Simulation summary

At the mBEEF level, the (110) surface plane of monoclinic Pt5Ta in C2/m, monoclinic (14.1 Å thick film) shows a calculated energy band gap of 0.00 eV.
At the GAM level, monoclinic Zn2Ba2PAsO in Cm, monoclinic (remark: doubtful) shows a hole effective mass (harmonic mean over directions) of 0.427 m_0.
At the SevenNet-l3i5 (machine-learned potential) level, rhombohedral ScNaS2 in R-3m, rhombohedral shows a V/N of 20.4 Å^3/atom.
According to GAM, a neutral Cl vacancy in MnCl2Br2 in P-1 (30-atom cell, from the pure elements) (remark: doubtful: it includes the strain energy of another functional's geometry) has a defect formation enthalpy ΔH_f of 0.12 eV.
According to AM05, monoclinic NbTaLa2O8 in C2, monoclinic has a calculated largest gap near E_F of 3.790 eV and a calculated gap between the highest occupied and lowest unoccupied levels of 3.790 eV.
According to GGA-PBEsol, the (110) surface of TiTaNbIr in F-43m (11.2 Å film) has a surface energy of 2.67 J m⁻².
According to GGA-PBEsol, orthorhombic BiSeCl in Pnma, orthorhombic has a hole effective mass (harmonic mean over directions) of 1.518 m_0.
At the GGA-PBEsol level, hexagonal Hf4C3S in P63/mmc, hexagonal shows a near-Fermi-level density of states (DOS, window half-width ≈ 0.4 eV) of 0.263 states/eV per atom.
According to DD-RSH-CAM, a Zn atom occupying a Bi lattice site in rhombohedral TaBiBa2O6 (1 out of 4) has a calculated gap between the highest occupied and lowest unoccupied levels of 0.000 eV.
At the r²SCAN level, a neutral vacancy on the Ag sublattice in monoclinic Al7Ag2La2Sr in C2/m, monoclinic (36-atom supercell) shows an average displacement of first-nearest-neighbor atoms away from the defect site of -0.029 Å and a largest atomic shift in the host crystal of 0.081 Å.
According to PET-OMAD-S (machine-learned potential), tetragonal Pt5Rh4 in I4/mmm, tetragonal has a c44 of 137.7 GPa, a Hill-averaged Poisson ratio of 0.311, a longitudinal sound speed in the polycrystalline material of 4.881 km/s, a S-wave velocity of the polycrystalline material of 2.556 km/s and a Debye characteristic temperature from elastic data of 350.8 K.
At the r²SCAN level, a Pb atom occupying an Ag lattice site in tetragonal Ag2YbSi2 in I4/mmm, tetragonal (1 out of 10) (remark: doubtful: the average over energy may be far from the value at the Fermi level itself, and can even change the other way) shows a near-Fermi-level density of states (DOS, window half-width ≈ 0.4 eV) of 2.240 states/eV per atom.
According to r²SCAN+rVV10, the (111) surface plane of antifluorite Mg2Si (14.6 Å thick film) has a conduction band minimum below the vacuum level of 2.71 eV.
According to WC, hexagonal CuS has a near-Fermi-level density of states (DOS, window half-width ≈ 0.4 eV) of 0.332 states/eV per atom.
At the GGA-PBEsol level, neutral vanadium on the Ge site in cubic IrV6Ge in Pm-3, cubic (32-atom supercell) shows a near-Fermi-level density of states (DOS, window half-width ≈ 0.4 eV) of 0.974 states/eV per atom.
At the GGA-PBEsol level, the (010) surface plane of orthorhombic Cd3Se2Te in Imm2, orthorhombic (13.2 Å thick film) shows a VBM depth below vacuum of 5.38 eV.
According to r²SCAN, tetragonal RuSrGe3 in I4mm, tetragonal has a formation energy from the elements of -0.42 eV per atom.
According to GGA-PBEsol, Pb2Cd2Sn4Te7S in Cm has a mean nearest-neighbour (NN) distance of tellurium for a coordination number of 6 of 3.143 Å and a mean nearest-neighbour (NN) distance of sulfur for a coordination number of 6 of 2.956 Å.
At the r²SCAN level, a neutral vacancy on the Zn sublattice (next to 4 Pd and 4 Zn) in cubic Zn2PdTi in F-43m, cubic (32-atom supercell) shows a near-Fermi-level density of states (DOS, window half-width ≈ 0.4 eV) of 0.517 states/eV per atom.
According to GGA-PBEsol, an Au atom occupying a Pt lattice site (site 2 of 5) in trigonal Pt5Rh2Ru7 in P3m1, trigonal (20% Au-doped) has a near-Fermi-level density of states (DOS, window half-width ≈ 0.4 eV) of 1.125 states/eV per atom.
At the r²SCAN+SOC level, the (010) surface of Ba2Ir2BGe2 in C2/m (4.3 Å film) (remark: doubtful) shows a near-Fermi-level density of states (DOS, window half-width ≈ 0.2 eV) of 0.311 states/eV per atom.
According to r²SCAN, an As atom occupying an O lattice site (site 2 of 2) in monoclinic Sn2BaO3 in C2/c, monoclinic (1 out of 18) has a net μ_spin per cell of 1 μB and a max. atomic spin moment m_s of 0.231 μB.
At the r²SCAN level, an Al atom occupying a Zn lattice site (site 2 of 2) in rhombohedral Zn3CdO4 in R-3m, rhombohedral (16.7% Al-doped) shows a unit-cell parameter a of 3.016 Å, a unit cell dimension c of 33.29 Å, an avg. dopant–NN distance (6 neighbors) of 2.011 Å and a relative change in mean atomic volume of 4.104 %.
At the r²SCAN level, tetragonal Cu3CoTi4 in I4mm, tetragonal shows a calculated energy band gap of 0.00 eV.
At the HSE12 level, the (11-20) surface plane of rhombohedral HgCd3S2Se2 in R3m, rhombohedral (10.5 Å thick film) shows a VBM depth below vacuum of 6.44 eV.
According to v2-sregTM, the (10-10) surface plane of hexagonal Sn2Ga3PtCa3 in P-62m, hexagonal (12.5 Å thick film) has an E_vac − E_F of 3.33 eV.
According to MACE-MPA-0 (machine-learned potential), a neutral Zn vacancy (site 2 of 3) in La2CuZn4Al3 in P-4m2 (30-atom cell, from the pure elements) has a defect formation enthalpy ΔH_f of 1.04 eV.
According to EAM (force field), the (110) surface of CoNiCuAl in F-43m (6.0 Å film) has a surface energy of 1.53 J m⁻².
At the r²SCAN level, triclinic NiFe5 in P-1, triclinic shows a net magnetic moment μ of 2.45 μB/atom.
At the LDA level, neutral O in an interstitial position in orthorhombic Al6Ni5Pt in Pmmm, orthorhombic (24-atom cell, chemical potentials of the pure elements) (remark: doubtful: it includes the strain energy of another functional's geometry) shows a defect formation enthalpy ΔH_f of -2.26 eV.
According to r²SCAN+D3(BJ), WMoSe2Te2 in C2/m has a formation energy from the elements of -0.41 eV per atom.
According to vdW-DF-C09, Zn substituting for Ni (site 1 of 2) in La4Ni3O8 in I4/mmm (1 in 6) has a near-Fermi-level density of states (DOS, window half-width ≈ 0.4 eV) of 0.257 states/eV per atom, a spin polarization near E_F of -22.80 %, a net μ_spin per cell of 1.918 μB and a max. atomic spin moment m_s of 0.399 μB.